{"compound": "trigonal Mg2CoBr6", "space_group": "No. 162", "method": "hybrid DFT (HSE06)", "largest local magnetic moment (spin contribution) [Bohr magnetons]": 2.661}
{"compound": "orthorhombic VCr2", "space_group": "No. 63", "method": "DFT (LDA)", "remark": "doubtful: it includes the strain energy of another functional's geometry", "E_form [eV atom⁻¹]": -0.07}
{"compound": "trigonal Mg2ScPd2 (0001) surface", "space_group": "No. 164", "system": "11.0 Å film", "method": "HISS", "theoretical band gap E_g [eV]": 0.00}
{"compound": "tetragonal Sc3Pd12Sb", "space_group": "No. 123", "system": "neutral scandium vacancy defect (v(Sc)) (site 1 of 2), 32-atom cell", "method": "DFT (r2SCAN)", "average displacement of first-nearest-neighbor atoms away from the defect site [Å]": -0.042, "greatest distance moved by any host atom [Å]": 0.127}
{"compound": "trigonal Mg2HfPt3 (10-10) surface", "space_group": "No. 164", "system": "3.9 Å film", "method": "r2SCAN+D3(BJ)-ATM", "remark": "doubtful", "E_vac − E_F [eV]": 3.65}
{"compound": "monoclinic K2Sn2S5", "space_group": "No. 15", "system": "substitutional selenium impurity at the sulfur site (Se(S)) (site 1 of 3), 1 in 20", "method": "optPBE-vdW", "remark": "doubtful: it includes the strain energy of another functional's geometry", "substitution energy E_sub [eV]": 0.21}
{"compound": "trigonal CoPtNi2Si5", "space_group": "No. 156", "system": "substitutional zinc impurity at the silicon site (Zn(Si)) (site 5 of 5), 1 in 20", "method": "DFT (r2SCAN)", "unit cell dimension a [Å]": 3.750, "cell length c [Å]": 9.863, "average of the 4 shortest interatomic distances from the doping site [Å]": 2.405, "volume change per atom [%]": 0.365}
{"compound": "NiAu", "system": "(001) slab, about 14 Å thick, with Ag for the outermost Au", "method": "hybrid DFT (HSE06)", "theoretical band gap E_g [eV]": 0.00}
{"compound": "monoclinic SrWGaO5 (110) surface", "space_group": "No. 15", "system": "10.3 Å film", "method": "hybrid DFT (HSE06)", "remark": "doubtful: it includes the strain energy of another functional's geometry", "surface energy per unit area [J/m^2]": 0.75}
{"compound": "monoclinic CsK3Li2Sb2", "space_group": "No. 6", "method": "hybrid DFT (HSE06)", "volumetric mass density [g cm⁻³]": 2.786, "nearest-neighbor distance averaged over all atoms [Å]": 3.163, "unit cell dimension a [Å]": 6.681, "b-axis lattice constant [Å]": 6.350, "cell length c [Å]": 7.315, "lattice angle β of the conventional cell [deg]": 102.8}
{"compound": "tetragonal Fe2CoPt3", "space_group": "No. 123", "system": "substitutional palladium impurity at the platinum site (Pd(Pt)) (site 3 of 4), 16.7% Pd", "method": "PBEsol+DMFT", "maximum long-time d-shell magnetic moment in the paramagnetic phase [Bohr magnetons]": 2.683, "max. instantaneous d moment [Bohr magnetons]": 2.878}
{"compound": "orthorhombic PtBiSe", "space_group": "No. 31", "method": "BEEF-vdW", "volume [A^3/atom]": 25.1}
{"compound": "monoclinic Ba3Ca", "space_group": "No. 12", "system": "substitutional hafnium impurity at the calcium site (Hf(Ca)), 1 in 8", "method": "DFT (r2SCAN)", "unit cell dimension a [Å]": 8.492, "b-axis lattice constant [Å]": 8.492, "cell length c [Å]": 13.49, "average of the 12 shortest interatomic distances from the doping site [Å]": 4.098, "volume change per atom [%]": -4.496}
{"compound": "tetragonal Sr2PdNi3Sn4", "space_group": "No. 115", "system": "neutral strontium vacancy defect (v(Sr)), 30-atom cell", "method": "DFT (r2SCAN)", "average displacement of first-nearest-neighbor atoms away from the defect site [Å]": -0.033, "greatest distance moved by any host atom [Å]": 0.174}
{"compound": "Bi4S3OTe2", "space_group": "C222", "method": "hybrid DFT (HSE06)", "remark": "doubtful: it includes the strain energy of another functional's geometry", "E_form [eV atom⁻¹]": -0.20}
{"compound": "monoclinic Ga2AlB2As5 (010) surface", "space_group": "No. 8", "system": "3.7 Å film", "method": "TM", "remark": "doubtful: it includes the strain energy of another functional's geometry", "surface energy per unit area [J/m^2]": 0.67}
{"compound": "monoclinic BaBiBO4 (barium bismuth oxyborate)", "space_group": "No. 12", "system": "(001) surface, 12.8 Å film", "method": "MACE-MPA-0 (machine-learned potential)", "surface energy per unit area [J/m^2]": 0.21}
{"compound": "rhombohedral Mn2FeTaO6", "space_group": "No. 146", "system": "substitutional silver impurity at the manganese site (Ag(Mn)) (site 1 of 2), 1 in 8", "method": "DFT-PBEsol", "total spin magnetic moment of the cell [Bohr magnetons]": 16, "largest local magnetic moment (spin contribution) [Bohr magnetons]": 4.018}
{"compound": "rhombohedral Mg2CoWO6", "space_group": "No. 146", "system": "neutral tungsten vacancy defect (v(W)), 40-atom cell", "method": "hybrid DFT (HSE06)", "theoretical max. energy gap near E_F [eV]": 1.793, "theoretical highest occupied to lowest unoccupied eigenvalue gap [eV]": 1.793, "total spin magnetic moment of the cell [Bohr magnetons]": 12, "largest local magnetic moment (spin contribution) [Bohr magnetons]": 2.667}
{"compound": "Y2RhSn", "space_group": "P21/m", "system": "(010) surface, 3.9 Å film", "method": "DFT (r2SCAN)", "DOS within ~0.2 eV of E_F [states/eV per atom]": 0.793}
{"compound": "ζ-Cu10Sn3", "space_group": "No. 176", "system": "substitutional bismuth impurity at the tin site (Bi(Sn)), 1 in 6", "method": "DFT (r2SCAN)", "unit cell dimension a [Å]": 7.341, "cell length c [Å]": 7.913, "average of the 13 shortest interatomic distances from the doping site [Å]": 2.857, "volume change per atom [%]": 1.909}
{"compound": "triclinic Ge5Si5C2", "space_group": "No. 1", "system": "neutral lithium in an interstitial position (Li(i)), 48-atom cell", "method": "DFT (r2SCAN)", "remark": "doubtful: a reported test of magnetic order or of stability may not show what is said of it", "greatest distance moved by any host atom [Å]": 1.467}
{"compound": "orthorhombic Sc4InS2", "space_group": "No. 63", "system": "neutral sulfur vacancy defect (v(S)), 28-atom cell, from the pure elements", "method": "DFT (r2SCAN)", "E_form [eV]": 4.88}
{"compound": "hexagonal TaMo2CN2 (11-20) surface", "space_group": "No. 187", "system": "5.8 Å film", "method": "r2SCAN+SOC", "E_vac − E_F [eV]": 4.40}
{"compound": "rhombohedral CdZn4SeTe4 (11-20) surface", "space_group": "No. 160", "system": "6.4 Å film", "method": "DFT (LDA)", "EA [eV]": 3.66}
{"compound": "rhombohedral AlIn8As9", "space_group": "No. 160", "system": "far pair", "method": "MS-B86bl", "remark": "doubtful: it includes the strain energy of another functional's geometry", "pair interaction energy (negative = attractive) [eV]": -0.068}
{"compound": "trigonal NbVP", "space_group": "No. 157", "system": "neutral niobium vacancy defect (Va(Nb)), 27-atom cell", "method": "TM", "DOS within ~0.4 eV of E_F [states/eV per atom]": 0.797}
{"compound": "tetragonal Ga5As2Sb3 (100) surface", "space_group": "No. 119", "system": "8.4 Å film", "method": "hybrid DFT (HSE06)", "nearest-neighbor distance averaged over all atoms [Å]": 2.544, "geometric slab thickness excluding atomic radii [Å]": 7.274, "minimum atomic pair distance r_min [Å]": 2.431}
{"compound": "BaPbRhGe2", "space_group": "Fmm2", "method": "DFT-PBEsol", "volume [A^3/atom]": 23.1}
{"compound": "Ni6GaAl5", "space_group": "Cmmm", "system": "(010) surface, 6.1 Å film", "method": "DFT (r2SCAN)", "remark": "doubtful", "DOS within ~0.2 eV of E_F [states/eV per atom]": 0.460}
{"compound": "tetragonal Zr2CoNiBi2", "space_group": "No. 115", "method": "DFT-PBEsol", "incompressibility [GPa]": 127}
{"compound": "Y2RuNi", "space_group": "P4/mmm", "method": "HSE12s", "DOS within ~0.4 eV of E_F [states/eV per atom]": 0.337}